Calculated properties

Crystal	Method	Random phase approximation (RPA) energy difference, ZrBeSi prototype minus this structure [meV/atom]
half-Heusler NbRuSb	the RPA on a second structure type (on r²SCAN's orbitals)	282